DFT results

Q: What does r2SCAN meta-GGA give for InGa5NPBi4 in Pmm2?
A: The lowest zone-center optical phonon frequency (negative if imaginary) is 31.82 1/cm.

Task: estimate the MACE-MPA-0 (machine-learned potential) result for monoclinic TiZr₂Ca₃N₆ in C2/m.
Answer: lowest zone-center optical phonon frequency (negative if imaginary) -98.72 1/cm

Q: What does SevenNet-0 (machine-learned potential) give for tetragonal Pd₂SrSiAs in I4mm?
A: The lowest zone-center optical phonon frequency (negative if imaginary) is 45.64 1/cm.

Task: estimate the r2SCAN meta-GGA result for rhombohedral Li₂RbSbBr₆ in R3̄ ((0001) biaxial strain, ε_∥ = +1.6%, ε_⊥ = 0).
Answer: lowest zone-center optical phonon frequency (negative if imaginary) 38.47 1/cm

Q: What does DFT (PBEsol) give for monoclinic In₂O₃ in C2/m?
A: The lowest zone-center optical phonon frequency (negative if imaginary) is 63.58 1/cm.

Q: What does PET-OMat-S (machine-learned potential) give for cubic Ni₂P in Fm3̄m?
A: The lowest zone-center optical phonon frequency (negative if imaginary) is 228.8 1/cm.

Q: What does SevenNet-0 (machine-learned potential) give for WInO4 in P21/c (-2.4% uniaxial strain along [100])?
A: The lowest zone-center optical phonon frequency (negative if imaginary) is -39.49 1/cm.

Q: What does rVV10 give for 1T-TiS₂?
A: The lowest zone-center optical phonon frequency (negative if imaginary) is 105.8 1/cm.

Task: estimate the DFT (PBEsol) result for cubic AlCoPtTi in F4̄3m (remark: not the ground state).
Answer: lowest zone-center optical phonon frequency (negative if imaginary) 135.3 1/cm

Q: What does DFT (PBEsol) give for Y3AgAl5 in P-62m?
A: The lowest zone-center optical phonon frequency (negative if imaginary) is 106.2 1/cm, the phonon-limited basal-plane resistivity at 300 K is 35.35 micro-ohm cm, the c-axis resistivity due to electron-phonon scattering at 300 K is 37.79 micro-ohm cm, the electron-phonon coupling constant λ is 0.285 and the electronic mean free path at T = 300 K is 7.212 nm.

Task: estimate the r2SCAN meta-GGA result for CdZnS2 in R3m (+4.5% shear strain between [0001] and [11-20]).
Answer: lowest zone-center optical phonon frequency (negative if imaginary) 31.92 1/cm

Q: What does r2SCAN+rVV10 give for rhombohedral Ti₃Te₄ in R3̄m?
A: The lowest zone-center optical phonon frequency (negative if imaginary) is 39.22 1/cm.

Q: What does DFT (PBEsol) give for orthorhombic Ni₂W in Cmcm?
A: The lowest zone-center optical phonon frequency (negative if imaginary) is 129.2 1/cm.

Q: What does r2SCAN meta-GGA give for NaAg4Cl5 in I4/mmm (+1.5% uniaxial strain along [001])?
A: The lowest zone-center optical phonon frequency (negative if imaginary) is 23.87 1/cm.

Task: estimate the HSE06 hybrid DFT result for tetragonal Mo₃Ta₅ in P4/mmm.
Answer: lowest zone-center optical phonon frequency (negative if imaginary) -27.11 1/cm

Q: What does PET-OMAD-S+D3(BJ) (machine-learned potential) give for orthorhombic GeS₂ in Ibam (remark: doubtful: it relaxed to a cell whose proportions differ from the given one's by over 8%)?
A: The lowest zone-center optical phonon frequency (negative if imaginary) is 67.60 1/cm.